DFT results

When orthorhombic CaMnOS (Pnma, #62) is calculated with DFT-r2SCAN, the Mn–O nearest-neighbor distance is 1.95 Å, the Ca–O nearest-neighbor distance is 2.29 Å and the Mn–S nearest-neighbor distance is 2.44 Å.
When tetragonal Sc5Pd4In (P4/mmm, #123) is calculated with DFT-r2SCAN, the Sc–Pd nearest-neighbor distance is 2.83 Å and the Sc–In nearest-neighbor distance is 3.10 Å.
When rhombohedral Ba8Sr6Ir (R-3, #148) is calculated with DFT-r2SCAN, the Ba–Ir nearest-neighbor distance is 3.04 Å, the minimum Sr–Sr interatomic distance is 4.36 Å and the Ba–Sr nearest-neighbor distance is 4.40 Å.
When tetragonal Cs4CrCl6 (P4/mnc, #128) is calculated with r2SCAN+U+rVV10, the Cr–Cl nearest-neighbor distance is 2.39 Å and the Cs–Cl nearest-neighbor distance is 3.39 Å.
When orthorhombic ZnMnO(AsO4) (Pnma, #62) is calculated with r2SCAN+U, the As–O nearest-neighbor distance is 1.67 Å, the Zn–O nearest-neighbor distance is 1.87 Å and the Mn–O nearest-neighbor distance is 1.89 Å.
When tetragonal PuCuAsF (P4/nmm, #129) is calculated with DFT-r2SCAN, the Cu–As nearest-neighbor distance is 2.48 Å and the Pu–F nearest-neighbor distance is 2.54 Å.
We ran r2SCAN+U on monoclinic KIn2PuCl6 (C2, #5) and found that its Pu–Cl nearest-neighbor distance is 2.72 Å, its In–Cl nearest-neighbor distance is 2.89 Å and its K–Cl nearest-neighbor distance is 3.07 Å.
When orthorhombic La6Au2Al (Immm, #71) is calculated with DFT-r2SCAN, the minimum Au–Au interatomic distance is 2.97 Å, the La–Au nearest-neighbor distance is 2.99 Å and the La–Al nearest-neighbor distance is 3.31 Å.
When monoclinic AcRuO4Br (C2/m, #12) is calculated with DFT-r2SCAN, the Ru–O nearest-neighbor distance is 1.73 Å, the Ac–O nearest-neighbor distance is 2.54 Å and the Ac–Br nearest-neighbor distance is 3.10 Å.
We ran DFT-r2SCAN on hexagonal HfAuZn4 (P6/mmm, #191) and found that its minimum Zn–Zn interatomic distance is 2.48 Å, its Au–Zn nearest-neighbor distance is 2.88 Å and its Hf–Zn nearest-neighbor distance is 2.89 Å.
We ran r2SCAN+U on monoclinic MgV2O4 (C2/c, #15) and found that its V–O nearest-neighbor distance is 1.90 Å and its Mg–O nearest-neighbor distance is 2.06 Å.
When NiZn5 (Amm2) is calculated with DFT-r2SCAN, the Ni–Zn nearest-neighbor distance is 2.57 Å and the minimum Zn–Zn interatomic distance is 2.57 Å.
When monoclinic K2NaPbF6 (P21/c, #14) is calculated with DFT-r2SCAN, the Pb–F nearest-neighbor distance is 2.24 Å, the Na–F nearest-neighbor distance is 2.27 Å and the K–F nearest-neighbor distance is 2.65 Å.
When Ra2YV3O8 (Cmmm) is calculated with r2SCAN+U, the V–O nearest-neighbor distance is 1.85 Å, the Y–O nearest-neighbor distance is 2.43 Å and the Ra–O nearest-neighbor distance is 2.81 Å.
We ran DFT-r2SCAN on tetragonal CaFe2SiP (I4mm, #107) and found that its Fe–Si nearest-neighbor distance is 2.37 Å, its Si–P nearest-neighbor distance is 2.37 Å and its Ca–P nearest-neighbor distance is 2.96 Å.
We ran DFT-r2SCAN on cubic Ti3SnB (Pm-3m, #221) and found that its Ti–B nearest-neighbor distance is 2.15 Å and its Ti–Sn nearest-neighbor distance is 3.04 Å.
We ran DFT-r2SCAN on trigonal Ti10Sn6Si (P-31m, #162) and found that its Ti–Si nearest-neighbor distance is 2.50 Å, its minimum Ti–Ti interatomic distance is 2.76 Å and its Ti–Sn nearest-neighbor distance is 2.79 Å.
When monoclinic K4Ba2GeSb4 (Cc, #9) is calculated with r2SCAN+rVV10, the Ge–Sb nearest-neighbor distance is 2.68 Å, the K–Sb nearest-neighbor distance is 3.41 Å and the Ba–Sb nearest-neighbor distance is 3.52 Å.
We ran DFT-r2SCAN on hexagonal Zr6RuAs2 (P-62m, #189) and found that its Zr–Ru nearest-neighbor distance is 2.64 Å and its Zr–As nearest-neighbor distance is 2.88 Å.
When tetragonal BaHgIn3 (I4mm, #107) is calculated with DFT-r2SCAN, the Hg–In nearest-neighbor distance is 2.81 Å and the Ba–Hg nearest-neighbor distance is 3.72 Å.
When orthorhombic Hf2AlB2 (Cmmm, #65) is calculated with DFT-r2SCAN, the minimum B–B interatomic distance is 1.82 Å, the Hf–B nearest-neighbor distance is 2.48 Å and the Al–B nearest-neighbor distance is 2.49 Å.
We ran DFT-r2SCAN on Ba5SrZn6 (Cmmm) and found that its Sr–Zn nearest-neighbor distance is 3.43 Å and its Ba–Zn nearest-neighbor distance is 3.46 Å.
We ran DFT-r2SCAN on hexagonal V3Sb2S6 (P63/mcm, #193) and found that its V–S nearest-neighbor distance is 2.34 Å and its Sb–S nearest-neighbor distance is 2.74 Å.
When tetragonal NbVW4Mo2 (P-4m2, #115) is calculated with DFT-r2SCAN, the V–Mo nearest-neighbor distance is 2.72 Å, the V–W nearest-neighbor distance is 2.72 Å, the W–Mo nearest-neighbor distance is 2.72 Å, the minimum W–W interatomic distance is 2.72 Å and the Nb–Mo nearest-neighbor distance is 2.75 Å.